DFT results

PET-MAD-S 1.6 (machine-learned potential) run on orthorhombic Al5Sn in Cmmm finished: enthalpy of formation = 0.1 eV per atom
r²SCAN run on monoclinic Mo3Ni2 in C2/m finished: enthalpy of formation = 0.0 eV per atom
PBEsol run on rhombohedral CdZrN2 in R-3m finished: enthalpy of formation = -0.8 eV per atom
HSE06 run on monoclinic Hg2MgZn3S4Se2 in Pm finished: enthalpy of formation = -0.8 eV per atom
r2SCAN+rVV10 run on LaRuSi3 in I4mm (remark: doubtful: it includes the strain energy of another functional's geometry) finished: enthalpy of formation = -0.7 eV per atom
PBEsol run on Ba2GeS4 in Ama2 finished: enthalpy of formation = -1.5 eV per atom
PET-OMat-S (machine-learned potential) run on Si4GeSn3 in P2 finished: enthalpy of formation = 0.1 eV per atom
PBEsol run on RhPt2Sn in P4/mmm finished: enthalpy of formation = -0.4 eV per atom